First-principles data

Within PBEsol, CaCd2SbBr3 [P4/mmm] (remark: doubtful: the cell and its end members may not have kept one structure) is found to have an energy of mixing from Ca3SbBr3 and Cd3SbBr3 in the Pm-3m structure of -7.757 meV/atom.